First-principles data

At the HSE level, InCu₃O₆ (Cmmm, #65) shows a calculated lowest direct bandgap of 1.89 eV. At the HSE level, C₁₄H₁₈N₄O₃ (P1̄, #2) shows a calculated lowest direct bandgap of 4.34 eV and a calculated E_g^SOC of 4.31 eV.